Computed values

We ran r²SCAN+rVV10 on the reaction N-H* + AlMe2(OiPr) → N-AlMe(OiPr)* + CH4 (first ligand exchange) on Si(100)-(2×1), with one NH2 and one H on each dimer, and every NH2 on the same side of the row (1.18 nm² cell) (remark: not checked against measurements) and found that its ΔE_ads of the pre-reaction complex (negative when bound) is -1.61 eV, its reaction energy from separated reactants to separated products is -1.41 eV, its reaction energy from separated reactants to separated products at the most favorable site found is -2.28 eV, its energy change on going from infinitely separated reactants to surface-bound products, before any desorb is -1.62 eV and its energy cost of releasing the product molecule from the surface into the gas phase is 0.22 eV. We ran r²SCAN+rVV10 on the reaction O-H* + AlMe2(OiPr) → O-AlMe2* + iPrOH (first ligand exchange) on α-cristobalite SiO2(101) with a single-silanol surface concentration of 4.9 × 10¹⁴ cm⁻² (calculated in a cell of 1.63 square nanometers) (remark: not checked against measurements) and found that its ΔE_ads of the pre-reaction complex (negative when bound) is -1.67 eV, its reaction energy from separated reactants to separated products is -0.83 eV, its reaction energy from separated reactants to separated products at the most favorable site found is -1.17 eV, its energy change on going from infinitely separated reactants to surface-bound products, before any desorb is -2.23 eV and its energy cost of releasing the product molecule from the surface into the gas phase is 1.40 eV. When the reaction SiH2Cl2(g) → SiHCl2* + H* (dissociative adsorption; SiHCl2 goes to the C atom and H to the Si atom) at the two atoms of one dimer (bare Si and bare C) on bare Si(001)-2×1 surface (cell cross-section 2.36 nm² parallel to the surface) is calculated with HSE06-D3(BJ)//r²SCAN+rVV10 (remark: not checked against measurements), the adsorption energy of the reactant before it reacts (negative values mean binding) is -0.70 eV and the reaction energy relative to the separated reactants is -2.85 eV. When the ligand transfer O* + COF2 → O-COF* + F*, which hands F to a top Mo atom (originally bonded to 6 O) on bare α-MoO3(010) (1.29 nm² cell) is calculated with r²SCAN+rVV10 (remark: not checked against measurements; the slab may be too thin), the ΔE_ads before reaction (negative if bound) is -0.31 eV, the reaction energy from the separated reactants to the product is 0.11 eV and the energy change of reaction from isolated reactants to product, best site found is -0.14 eV. We ran rev-vdW-DF2//r²SCAN+rVV10 on the reaction Ga(CH3)3(g) → Ga(CH3)2* + CH3* (dissociative adsorption) at the two atoms of one dimer (bare As and bare As) on c(4×4)β reconstruction of clean GaAs(001) (mid-block dimer, 1.28 nm² periodic cell) (remark: not checked against measurements) and found that its adsorption energy of the reactant before it reacts (negative values mean binding) is -0.50 eV and its reaction energy relative to the separated reactants is -0.85 eV. When the reaction Si2H6(g) → SiH3* + SiH3* (dissociative adsorption; the two halves go to neighbouring atoms of two dimers in one row) at whichever two nearby dimer atoms give the lowest path (bare Ge and bare Ge) on clean Si(001)-2x1 surface whose first and second atomic layers are Ge (cell cross-section 2.36 nm² parallel to the surface) is calculated with HSE06-D3(BJ)//r²SCAN+rVV10 (remark: not checked against measurements), the adsorption energy of the reactant before it reacts (negative values mean binding) is -0.74 eV, the reaction energy relative to the separated reactants is -1.85 eV and the product energy referenced to the separated reactants, at the energetically preferred site found is -2.12 eV. When the etch step *Ti + *NH2 + HF(g) → *Ti-F + NH3(g) (HF turning NH2 into NH3; once the site has reacted with 1 HF) on TiN(111), with a full layer of NH in the places of the next N (0.93 nm² cell) is calculated with RPBE//r²SCAN+rVV10 (remark: not checked against measurements), the ΔE_ads before reaction (negative if bound) is -0.26 eV, the reaction energy from the separated reactants to the separated products is -0.10 eV, the reaction energy from the separated reactants to the separated products, at the best site found is -1.57 eV and the E(adsorbed products) − E(separated reactants) is -0.21 eV. We ran r²SCAN+rVV10 on the reaction SiH2Cl2(g) + H* → SiHCl2* + H2(g) (exchange with a surface group; the two bonds swap partners) at a surface Ge atom on Ge(111) surface with H termination (cell cross-section 1.25 nm² parallel to the surface) (remark: not checked against measurements) and found that its adsorption energy of the reactant before it reacts (negative values mean binding) is -0.21 eV, its reaction energy from separated reactants to separated products is -0.39 eV, its reaction energy excluding product desorption (separated reactants to adsorbed products) is -0.42 eV and its E_des (product) is 0.03 eV. When the reaction O-H* + WF6 → O-WF5* + HF (first ligand exchange) on hydroxylated monoclinic HfO2(001), with 7.6 bridging OH per nm² (calculated in a cell of 1.06 square nanometers) is calculated with r²SCAN+rVV10 (remark: not checked against measurements), the ΔE_ads of the pre-reaction complex (negative when bound) is -1.65 eV and the reaction energy from separated reactants to separated products at the most favorable site found is -1.33 eV. When the ligand transfer F* + Hacac → acac* + HF, which hands acac to a top Al atom (originally bonded to 3 O and 3 F) on fluorine-passivated α-Al2O3(0001) with 15.3 fluorine atoms per nm² (simulation cell with a 1.37 nm² cross-section parallel to the surface) is calculated with rev-vdW-DF2//r²SCAN+rVV10 (remark: not checked against measurements), the ΔE_ads before reaction (negative if bound) is -0.39 eV and the overall reaction energy for the lowest-energy surface structure found, separated reactants to separated products is 1.62 eV. When the reaction SiMe3(NMe2) → SiMe3* + NMe2* (dissociative adsorption) on bare Pt(111) (1.07 nm² cell) is calculated with RPBE//r²SCAN+rVV10 (remark: not checked against measurements; its electronic state is in doubt), the adsorption energy of the reactant before it reacts (negative values mean binding) is 0.57 eV, the reaction energy relative to the separated reactants is 0.90 eV and the product energy referenced to the separated reactants, at the energetically preferred site found is 0.48 eV. When the etch step (*N)SiF3 + HCl(g) → *NH + SiClF3(g) (HCl breaking the last Si-N back bond; once the site has reacted with 2 HF) on amorphous Si3N4 with 4.3 NH2 and 4.3 NH per nm² (at the Si that starts bonded to F at 1.58, F at 1.58, F at 1.58 and N at 1.67 Å, whose 1.67 Å bond breaks, 1.16 nm² cell) is calculated with rev-vdW-DF2//r²SCAN+rVV10 (remark: not checked against measurements; one patch of a glass that a learned potential made; one site of one small amorphous model; the surface is metastable, as it has a lower form), the ΔE_ads prior to reaction (< 0 when bound) is -0.27 eV. We ran ωB97M-V//r²SCAN+rVV10 on the ligand transfer F* + SiCl2(CH3)2 → Cl* + SiFCl(CH3)2, which hands Cl to a top Zr atom (originally bonded to 5 F and 3 O) on fluorinated monoclinic ZrO2(-111), with 18.0 F per nm² (1.33 nm² cell) (remark: not checked against measurements; the starting site has a lower form; the surface is metastable, as it has a lower form) and found that its ΔE_ads before reaction (negative if bound) is -0.61 eV, its E(adsorbed products) − E(separated reactants) is -0.56 eV and its overall reaction energy for the lowest-energy surface structure found, separated reactants to separated products is -0.06 eV. We ran HSE06-D3(BJ)//r²SCAN+rVV10 on the reaction AsH3(g) → AsH2* + H* (dissociative adsorption) at the two atoms of one dimer (bare Ge and bare Ge) on Si0.75Ge0.25 (001) 2x1, clean, fully strained to Si, in-plane strain −1.0% (cell cross-section 2.36 nm² parallel to the surface) (remark: not checked against measurements; one random arrangement of the alloy; the adsorbed state is at another site) and found that its adsorption energy of the reactant before it reacts (negative values mean binding) is -1.17 eV. When the reaction NH3(g) → NH2* + H* (dissociative adsorption; NH2 goes to the Ga atom and H to the N atom) at two bonded surface atoms (bare Ga and bare N) on clean (11-20)-oriented GaN surface (cell cross-section 1.14 nm² parallel to the surface) is calculated with rev-vdW-DF2//r²SCAN+rVV10 (remark: not checked against measurements), the adsorption energy of the reactant before it reacts (negative values mean binding) is -1.61 eV and the reaction energy relative to the separated reactants is -1.21 eV.